Computed values

Within DFT-PBEsol, a neutral Bi-on-In antisite defect (Bi_In) in bismuth indium sulfide (Bi3InS6) (space group No. 36) (40-atom cell, μ_i = μ_i(pure element)) is found to have a formation energy E_f of 1.12 eV.
gallium bismuth oxide (GaBiO4) (space group No. 65) was studied in MACE-MPA-0 (machine-learned potential) (remark: without LO-TO splitting), where its highest Γ-point phonon frequency equals 601 cm⁻¹.
Within r²SCAN+rVV10, the LaYO2Te (1 0 0) surface (space group No. 107) (d_slab = 8.0 Å) is found to have a computed bandgap of 1.61 eV.
Within DFT-PBEsol, Ti8Al2CN5 (space group P-3m1) is found to have a density of states within about 0.4 eV of the Fermi energy of 0.341 states/eV per atom, a G_Hill of 157.5 GPa, a polycrystalline Young's modulus (Hill) of 377.5 GPa, an elastic stiffness c11 of 424.5 GPa, an elastic stiffness c12 of 98.68 GPa and an elastic stiffness c13 of 112.8 GPa.
Cd incorporated on the In sublattice (Cd_In) in InGa3PAs3 (space group No. 160) (1 out of 4) was studied in DFT-PBEsol (remark: doubtful: the moment doesn't fit the electron count, so bands are partly filled on this k-mesh), where its M_tot per cell equals 0.554 μB and its maximum site-projected spin moment equals 0.076 μB.
Within LDA (VWN), a sheet of GeBi2Se4 (space group R3m) (1 layer) is found to have a computed bandgap of 0.00 eV.
indium copper iron selenide (InCuFe2Se4) (space group No. 121) was studied in DFT-HSE06, where its computed widest gap in the density of states around E_F equals 1.805 eV, its computed E_gap (HOMO-LUMO) equals 1.805 eV and its maximum site-projected spin moment equals 3.563 μB.
Within TASK, Au substituting for Mg (site 1 of 3) in Mg2ZnO3 (space group Cmmm) (1 in 16) is found to have a M_tot per cell of 0.995 μB and a maximum site-projected spin moment of 0.530 μB.
Within DFT-PBEsol, the (001) surface of Pb2SnS3 (space group Immm) (6.2 Å film) is found to have a surface energy γ of 0.56 J/m2.
Within PET-OMat-S (machine-learned potential), the Ca-Ag-Ga compound CaAg2Ga (space group No. 166) is found to have a bulk modulus B_0 of 38 GPa.
Within DFT-PBEsol, the (0 1 0) surface of Rh-Pd compound RhPd5 (space group No. 65) (d_slab = 17.4 Å) is found to have a density of states within about 0.2 eV of the Fermi energy of 2.044 states/eV per atom.
Zn incorporated on the Ga sublattice (Zn_Ga) (next to 2 N) in Ga4NAs3 (space group No. 38) (1 out of 16) was studied in PET-MAD-S 1.6 (machine-learned potential), where its substitutional energy equals -0.12 eV.
Within DFT-PBEsol, Se incorporated on the Pd sublattice (Se_Pd) in hexagonal PdTe (1 out of 16) is found to have a substitutional energy of 1.46 eV.
NaLiInGaS4 (space group No. 82) was studied in DFT-r2SCAN, where its G_Hill equals 14.18 GPa, its polycrystalline Young's modulus (Hill) equals 38.17 GPa, its elastic stiffness c11 equals 58.61 GPa, its elastic stiffness c12 equals 28.77 GPa, its elastic stiffness c13 equals 37.67 GPa and its elastic stiffness c33 equals 47.17 GPa.
Within DFT (LDA), the (1 0 1) surface of Mg-Y-Sc compound Mg2Y3Sc (space group No. 123) (d_slab = 10.4 Å) is found to have a vacuum work function of 3.39 eV.
Ta incorporated on the Y sublattice (Ta_Y) in yttrium scandium oxide (YSc4O) (space group No. 63) (1 out of 4) was studied in DFT-PBEsol (remark: doubtful: it relaxed to a cell whose proportions differ from the given one's by over 8%), where its substitutional energy equals 0.33 eV.
The (0 1 0) surface of yttrium iridium silicide (Y2IrSi) (space group No. 38) (d_slab = 6.2 Å) was studied in DFT-PBEsol, where its vacuum work function equals 3.66 eV.
Within DFT-HSE06, the (1 0 0) surface of cobalt platinum silicide (Co2PtSi2) (space group No. 127) (d_slab = 9.9 Å) (remark: doubtful) is found to have a vacuum work function of 4.87 eV.
Within PET-OMat-S (machine-learned potential), the Fe-Pt-Pd-Ni compound Fe5PtPdNi3 (space group No. 38) (remark: without LO-TO splitting) is found to have a highest Γ-point phonon frequency of 261 cm⁻¹.
BaAg2Al (space group R-3m) was studied in DFT-PBEsol, where its ΔH_f equals -0.25 eV/atom.
Within r²SCAN+SOC, Y3PTe2 (space group No. 164) is found to have a volume per atom of 27.1 Å3/atom.
Within r²SCAN+SOC, Br incorporated on the Se sublattice (Br_Se) (site 1 of 2) in Hg2Zn3S3Se2 (space group No. 160) (1 out of 8) (remark: doubtful: it includes the strain energy of another functional's geometry) is found to have a substitutional energy of 0.47 eV.
Vanadium incorporated on the Ta sublattice (site 1 of 3) in Ta-In compound Ta5In (space group No. 12) (1 out of 20) was studied in DFT-r2SCAN, where its lattice constant a equals 4.673 Å, its unit-cell parameter b equals 13.73 Å, its c-axis length equals 3.417 Å, its ⟨d⟩ from the doped site to its 8 NNs equals 2.800 Å and its atomic volume change ΔΩ/Ω_0 equals -1.057 %.
Sn incorporated on the Al sublattice (Sn_Al) (next to 2 Co and 6 Fe) in Fe-Co-Al compound FeCoAl2 (space group No. 51) (1 out of 16) was studied in vdW-DF2 (remark: doubtful: it includes the strain energy of another functional's geometry), where its substitutional energy equals 1.97 eV.